Simulation summary

MoC in P-6m2, Zn migration by the interstitial mechanism by DFT (r2SCAN) (remark: not checked against measurements) -> migration barrier (within the (001) plane) 2.20 eV, upper bound on the migration barrier (in all three dimensions) 4.86 eV, solution energy at the highest saddle (against bulk Zn) 8.77 eV
interstitial diffusion of F along the (131) twin boundary of the C54 phase of TiSi₂, conventional cell with a the shortest and c the longest edge by RPBE (remark: not checked against measurements) -> migration barrier (along [10-1]) 0.93 eV, migration barrier (in the plane, perpendicular to [10-1]) 1.13 eV
tantalum carbide (Ta₂C) in P3̄m1, interstitial Pd (Pdᵢ) diffusion by RPBE on r²SCAN geometries (remark: not checked against measurements) -> migration barrier (within the (001) plane) 3.34 eV, upper bound on the migration barrier (in all three dimensions) 3.66 eV, solution energy at the highest saddle (against bulk Pd) 8.87 eV
Ni2Si in Pnma, Os migration by the interstitial mechanism, axes b < a < c by PBEsol on r²SCAN geometries (remark: not checked against measurements) -> migration barrier (along [010]) 2.05 eV, solution energy at the highest saddle (against bulk Os) 5.92 eV
diffusion of the pair of substitutional Ag and a vacancy on Ru sites in bulk CsCl-type RuAl by RPBE (remark: not checked against measurements) -> migration barrier 2.09 eV
diffusion of the interstitial Al along the Σ3 (111)[1-10] symmetric tilt grain boundary in rock-salt TiN by DFT-PBEsol (remark: not checked against measurements) -> migration barrier (along [1-10]) 1.65 eV, migration barrier (along [11-2]) 1.65 eV, migration barrier in the easiest direction minus the bulk's -0.23 eV, migration barrier in the easiest direction minus the bulk's, plus the segregation energy -0.40 eV
diffusion of the O vacancy along the Σ13 (510)[001] symmetric tilt grain boundary in rock-salt MgO, charge +2 by hybrid DFT (HSE06) (remark: the same calculation in r2SCAN missed its lab check; no finite-size charge correction) -> migration barrier (along [001]) 1.46 eV, migration barrier (along [1-50]) 2.30 eV, migration barrier in the easiest direction minus the bulk's -0.70 eV
W in Im3̄m, V_W-mediated Pd_W diffusion, path: the lowest for long-range travel by RPBE -> migration barrier 1.64 eV